Calculated properties

## strontium zinc oxide SrZn2O3 (#71), Cl replacing O (Cl_O), Wyckoff 2c, x = 0.5, y = 0.5, z = 0, in the chemical potential limit that most favors the defect
r²SCAN with HSE06 band edges results
formation energy with Fermi level in mid gap: 1.33 eV

## double perovskite Sr2YSbO6, vacant Y site (Va_Y), growth conditions most conducive to defect formation
r²SCAN with HSE06 band edges results
formation energy with Fermi level in mid gap: 0.90 eV